{"compound": "FePtNi2", "space_group": "F-43m", "method": "DFT-PBEsol", "remark": "doubtful: a missing or small moment may come from starting with too little spin, or none", "density of states within about 0.2 eV of the Fermi level [states/eV per atom]": 2.496, "mean Fermi velocity [10⁵ m/s]": 1.476}